Relaxed structures from a DFT study of Cu on Ga's site next to N on As's site in GaAs (F-43m)

They can include metastable forms, forms that only their symmetry keeps from distorting, and reference structures, such as a clean host or a free molecule. Many lattices were held, and may come from another functional. Learned potentials proposed many of the starting structures, and made any amorphous part.

A supercell with the defect (107 As, 1 Cu, 107 Ga and 1 N atoms, charge -2), relaxed in r2SCAN:
216
Lattice="0 0 -17.0037 17.0042 0 0 0 -17.0043 0" pbc="T T T"
Ga 5.652 -16.996 -16.995
Ga 2.843 -14.187 -16.995
As 1.401 -4.166 -15.694
As 15.67 -1.428 -15.692
As 1.417 -15.647 -15.647
As 7.086 -15.586 -15.586
As 12.766 -15.6 -15.599
As 4.251 -12.752 -15.586
As 9.922 -12.757 -15.59
As 15.595 -12.766 -15.596
As 1.416 -9.915 -15.593
As 7.08 -9.915 -15.591
As 12.756 -9.921 -15.591
As 4.234 -7.068 -15.604
As 9.916 -7.082 -15.591
As 15.591 -7.081 -15.591
As 7.071 -4.243 -15.597
As 12.756 -4.247 -15.59
As 4.19 -1.417 -15.647
As 9.922 -1.417 -15.591
Ga 2.843 -16.996 -14.186
Ga 0.012 -14.213 -14.213
Ga 5.668 -14.17 -14.17
Ga 11.349 -14.18 -14.179
Ga 2.829 -11.336 -14.176
Ga 8.503 -11.335 -14.175
Ga 14.177 -11.344 -14.179
Ga 5.656 -8.487 -14.182
Ga 11.336 -8.502 -14.175
Ga 17.001 -8.494 -14.178
Ga 8.494 -5.661 -14.179
Ga 14.169 -5.67 -14.179
Ga 2.813 -5.597 -14.244
Ga 5.625 -2.82 -14.213
Ga 11.344 -2.836 -14.176
Ga 17.002 -2.835 -14.203
Ga 8.502 -0.004 -14.175
Ga 14.24 -0.019 -14.243
As 4.252 -15.586 -12.752
As 9.923 -15.591 -12.756
As 15.595 -15.597 -12.766
As 1.414 -12.772 -12.772
As 7.086 -12.752 -12.752
As 12.757 -12.757 -12.756
As 4.247 -9.915 -12.758
As 9.919 -9.919 -12.754
As 15.591 -9.921 -12.756
As 7.081 -7.081 -12.757
As 12.753 -7.085 -12.753
As 1.421 -7.05 -12.79
As 4.241 -4.243 -12.767
As 9.917 -4.248 -12.756
As 15.589 -4.248 -12.763
As 1.417 -1.417 -12.766
As 7.066 -1.419 -12.772
As 12.788 -1.413 -12.789
Ga 2.827 -8.485 -11.352
Ga 11.354 -0.007 -11.351
Ga 2.83 -14.176 -11.336
Ga 8.503 -14.175 -11.335
Ga 14.177 -14.18 -11.343
Ga 0.002 -11.345 -11.344
Ga 5.663 -11.335 -11.335
Ga 11.339 -11.338 -11.337
Ga 8.5 -8.499 -11.338
Ga 14.174 -8.501 -11.336
Ga 0.002 -5.661 -11.343
Ga 5.659 -5.661 -11.344
Ga 11.338 -5.664 -11.336
Ga 2.826 -2.83 -11.34
Ga 8.494 -2.831 -11.345
Ga 14.178 -2.832 -11.342
Ga 0.005 -0.009 -11.339
Ga 5.663 -0.004 -11.336
As 1.417 -15.592 -9.916
As 7.082 -15.591 -9.915
As 12.757 -15.592 -9.92
As 4.248 -12.757 -9.916
As 9.92 -12.755 -9.919
As 15.591 -12.757 -9.92
As 1.417 -9.919 -9.92
As 7.084 -9.919 -9.919
As 12.755 -9.919 -9.919
As 4.247 -7.082 -9.922
As 9.919 -7.084 -9.919
As 15.59 -7.082 -9.919
As 1.415 -4.248 -9.917
As 7.082 -4.248 -9.922
As 12.757 -4.248 -9.918
As 4.247 -1.417 -9.917
As 9.919 -1.417 -9.919
As 15.59 -1.419 -9.916
Ga 5.659 -14.18 -8.49
Ga 11.337 -14.176 -8.501
Ga 17.002 -14.179 -8.493
Ga 2.828 -11.352 -8.485
Ga 8.501 -11.338 -8.499
Ga 14.174 -11.337 -8.5
Ga 0.007 -8.489 -8.489
Ga 5.663 -8.502 -8.502
Ga 11.341 -8.498 -8.497
Ga 2.831 -5.667 -8.492
Ga 8.502 -5.664 -8.501
Ga 14.186 -5.653 -8.485
Ga 0.004 -2.831 -8.478
Ga 5.662 -2.836 -8.494
Ga 11.35 -2.827 -8.488
Ga 2.813 -0.021 -8.482
Ga 8.487 -0.007 -8.484
Ga 14.174 -0.004 -8.489
As 4.239 -15.6 -7.072
As 9.918 -15.592 -7.081
As 15.594 -15.592 -7.079
As 1.422 -12.788 -7.051
As 7.082 -12.757 -7.082
As 12.754 -12.754 -7.084
As 4.247 -9.921 -7.082
As 9.919 -9.919 -7.084
As 15.59 -9.918 -7.082
As 1.407 -7.06 -7.061
As 7.085 -7.085 -7.086
As 12.757 -7.082 -7.082
As 4.248 -4.247 -7.083
As 9.92 -4.248 -7.081
As 15.594 -4.245 -7.061
As 1.412 -1.423 -7.053
As 7.049 -1.413 -7.05
As 12.781 -1.428 -7.057
Ga 8.496 -14.18 -5.661
Ga 14.17 -14.181 -5.668
Ga 0.002 -11.343 -5.661
Ga 5.659 -11.344 -5.661
Ga 11.338 -11.337 -5.664
Ga 2.831 -8.491 -5.666
Ga 8.502 -8.501 -5.664
Ga 14.186 -8.486 -5.652
Ga 5.66 -5.67 -5.669
Ga 11.353 -5.653 -5.652
Ga 8.496 -2.832 -5.66
Ga 11.349 -0.004 -5.664
Ga 2.817 -14.243 -5.599
Ga 0.052 -5.586 -5.586
Ga 2.791 -2.9 -5.616
Ga 14.254 -2.785 -5.584
Ga 5.595 -0.019 -5.599
Ga 16.942 -0.048 -5.612
As 1.407 -15.69 -4.168
As 7.072 -15.597 -4.243
As 12.759 -15.592 -4.244
As 4.241 -12.766 -4.244
As 9.918 -12.757 -4.247
As 15.59 -12.763 -4.248
As 1.415 -9.916 -4.249
As 7.082 -9.921 -4.248
As 12.757 -9.919 -4.248
As 4.247 -7.081 -4.248
As 9.919 -7.082 -4.248
As 15.594 -7.059 -4.244
As 7.075 -4.248 -4.249
As 12.777 -4.245 -4.244
As 4.146 -1.428 -4.168
As 9.922 -1.419 -4.248
As 1.329 -4.109 -4.116
As 15.728 -1.508 -4.11
Ga 2.787 -5.613 -2.902
Ga 14.226 -0.048 -2.897
Ga -0.001 -14.204 -2.835
Ga 5.625 -14.213 -2.822
Ga 11.345 -14.179 -2.836
Ga 2.825 -11.34 -2.829
Ga 8.493 -11.345 -2.832
Ga 14.178 -11.343 -2.832
Ga 0.003 -8.479 -2.831
Ga 5.66 -8.494 -2.837
Ga 11.349 -8.49 -2.827
Ga 8.495 -5.661 -2.832
Ga 14.252 -5.586 -2.781
Ga 5.635 -2.835 -2.836
Ga 11.36 -2.831 -2.83
Ga 8.499 -0.009 -2.829
Ga 2.608 -0.225 -2.574
Cu 0.31 -2.521 -2.526
As 15.723 -4.109 -1.506
As 15.67 -15.69 -1.427
As 4.191 -15.647 -1.417
As 9.922 -15.592 -1.417
As 1.417 -12.766 -1.417
As 7.066 -12.772 -1.42
As 12.787 -12.789 -1.412
As 4.245 -9.915 -1.418
As 9.918 -9.92 -1.417
As 15.589 -9.916 -1.419
As 1.409 -7.05 -1.426
As 12.777 -7.06 -1.427
As 7.048 -7.05 -1.414
As 4.145 -4.166 -1.433
As 9.921 -4.248 -1.419
As 7.072 -1.417 -1.417
As 12.785 -1.423 -1.422
N 1.52 -1.312 -1.315
Ga 2.607 -2.574 -0.227
Ga 0.26 -0.226 -0.226
Ga 8.502 -14.176 -0.004
Ga 14.239 -14.243 -0.017
Ga 11.353 -11.352 -0.006
Ga 0.004 -11.34 -0.009
Ga 5.662 -11.336 -0.005
Ga 2.81 -8.481 -0.024
Ga 8.486 -8.484 -0.007
Ga 14.172 -8.491 -0.003
Ga 11.347 -5.667 -0.003
Ga 5.594 -5.597 -0.021
Ga 16.936 -5.613 -0.048
Ga 14.222 -2.9 -0.044
Ga 8.498 -2.83 -0.008
Ga 11.356 -0.021 -0.021
